[r2SCAN ΔSCF on r2SCAN+rVV10 geometries] pristine (010) facet of β-phase Ga₂O₃, surface Ga atom (bonded to 5 O; 1.8 Å below the adsorbate-free surface's top heavy atom) beside reacted SiH2Cl2 (split into SiH2 (on O) and 2 × Cl (on Ga)), coverage 0.73 per nm² (remark: its lab check passed, but had no case like this; the surface is metastable, as it has a lower form; its calibration, in a metal, may not carry over; other products may be lower): Ga 2p3/2 binding energy (referenced to the vacuum level of the adsorbate-free surface, calibrated to one measured line) = 1123.82 eV
[r2SCAN ΔSCF on r2SCAN+rVV10 geometries] bare GaN(10-10), surface Ga atom (bonded to 3 N, and to C of the adsorbate; level with the adsorbate-free surface's top heavy atom; one of 2 alike) beside intact adsorbed MgCp2, coverage 1.01 per nm² (remark: its lab check passed, but had no case like this; partly dissociated, with a bond stretched by over 18%; its calibration, in a metal, may not carry over): Ga 2p3/2 binding energy (referenced to the vacuum level of the adsorbate-free surface, calibrated to one measured line) = 1121.72 eV